Q: What does r2SCAN+rVV10 give for HNMe2 adsorbed on hydroxylated monoclinic ZrO2(001), with 7.5 bridging OH per nm² (non-dissociative adsorption, θ = 0.93 nm⁻²)?
A: The E$_{def}$(surface) is 0.33 eV, the deformation energy of the adsorbate is 0.03 eV, the interaction term of the adsorption energy, with adsorbate and surface in their deformed geometries is -1.50 eV and the non-local dispersion part of the adsorption energy is -0.35 eV.